First-principles data

Task: estimate the r2SCAN meta-GGA result for triclinic Ru2AgGe in #1.
Answer: energy of formation -0.1 eV/atom

Task: estimate the r2SCAN meta-GGA result for orthorhombic Ba2Y2S5 in #63.
Answer: energy of formation -2.4 eV/atom

Q: What does r2SCAN+rVV10 give for orthorhombic Bi4TeS5 in #26?
A: The energy of formation is -0.4 eV/atom.

Task: estimate the r2SCAN+rVV10 result for tetragonal Cu2MgSnS4 in #82.
Answer: energy of formation -0.7 eV/atom